Calculated properties

Within r2SCAN ΔSCF on r2SCAN+rVV10 geometries, a surface Ga atom (bonded to 4 O, and to O of the adsorbate; 1.9 Å below the adsorbate-free surface's top heavy atom) beside intact adsorbed Si(OEt)4 on clean a-InGaZnO4 slab (surface coverage 0.86 nm⁻²) (remark: its lab check passed, but had no case like this; one small patch, and a learned potential made the glass; its calibration, in a metal, may not carry over; at best metastable, as a reacted form is lower) is found to have a Ga 2p3/2 core-electron binding energy (CEBE) from the adsorbate-free substrate's vacuum level on a scale anchored to one measured line of 1123.28 eV.